Calculated properties

GGA-PBEsol gives AuAl (P21/m) (r2SCAN-relaxed structure, b < a < c) a ⟨vF⟩ of 11.3 ×10⁵ m/s. transition-state theory on RPBE with r2SCAN+rVV10's prefactor predicts that a single Mo adatom on Ta(110) with Si in a quarter of its top layer (remark: not checked against measurements; the added element's arrangement is assumed; the prefactor is assumed, and may be tenfold off) has a rate per path of the adatom exchange mechanism with a surface-layer atom at 25 °C of 150 s⁻¹, a rate per path of the adatom exchange mechanism with a surface-layer atom at 100 °C of 20000 s⁻¹, a rate per path of the adatom exchange mechanism with a surface-layer atom at 250 °C of 5.4e+06 s⁻¹ and a rate per path of the adatom exchange mechanism with a surface-layer atom at 400 °C of 1.2e+08 s⁻¹. r²SCAN predicts that interstitially incorporated La in amorphous Al2SiO5 (lowest-energy site per supercell, averaged over supercells) (remark: not checked against measurements; a learned potential made the glass; charge or spin leaves the guest in some cells) has a charge-state transition level (+1/0) referenced to the VBM of 3.46 eV. LAK on r2SCAN geometries predicts that an O atom (bonded to 1 Ga and 2 Zn at 1.87 to 1.94 Å) in amorphous multicomponent oxide with In, Ga and Zn cations in a mole ratio of 1:2:1 (quenched structure 4, no defects) (remark: such values missed their lab check; a learned potential made the glass) has a nuclear quadrupole coupling constant C_Q of ¹⁷O of 3.13 MHz. harmonic transition-state theory on optB88-vdW//rev-vdW-DF2 gives the reaction SiH4* → SiH3* + H* on Ni-terminated δ-Ni2Si(100) (axes b < a < c) precovered with 1.9 (EtCp) per nm² (1.57 nm² cell) (remark: the same calculation in rev-vdW-DF2 missed its lab check on clean surfaces' barriers; it may split as it lands) a log10(k1/s⁻¹), forward step, T = 200 °C of 11.8, a log10(k1/s⁻¹), forward step, T = 300 °C of 12.1 and a log10(k1/s⁻¹), forward step, T = 400 °C of 12.3. ωB97X-D3(BJ) predicts that the gas-phase ligand exchange Ga(CH3)3 + SiH3N(CH3)2 → Ga(N(CH3)2)(CH3)2 + SiH3CH3 has a Ga-N distance (new bond, first product) of 1.83 Å, a Ga–N Mayer bond order in the first product (new bond) of 1.11, a partial atomic charge (Hirshfeld) on Ga in product 1 of 0.51 e, a newly formed Si–C bond distance in product 2 of 1.87 Å, a Mayer bond order (MBO) of the newly formed Si–C bond in the second product of 1.10 and a Hirshfeld charge on Si in the second product of 0.31 e. HSE06 on r2SCAN geometries gives an O atom (bonded to 3 In; 3.87 Å from the defect) at an O vacancy (charge +2; the missing O was bonded to 1 In and 3 Zn; nearest metals Zn at 2.0 Å, Zn at 2.0 Å, Zn at 2.3 Å, In at 2.7 Å and In at 3.3 Å) in amorphous In-Zn oxide (In:Zn = 2:1) (remark: such values missed their lab check; a learned potential made the glass) a nuclear quadrupole coupling constant C_Q of ¹⁷O of 3.86 MHz. PBEsol at r2SCAN's lattice predicts that the hydrogen-oxygen pair (H_i–O_i) in Si (defect charge -1, Cs point symmetry) has a d(H–Si) at the defect (64-atom host supercell, 1 k-point) of 1.677 Å and a length of the shortest O–Si bond at the defect center in a supercell of 64 lattice sites with single-k-point sampling of 1.622 Å.